Computed values

Sc2Te3 (Fddd); r²SCAN; formation energy -1.46 eV/atom
PdNi4S8 (F-43m); HSE06 (remark: doubtful: it includes the strain energy of another functional's geometry); formation energy -0.31 eV/atom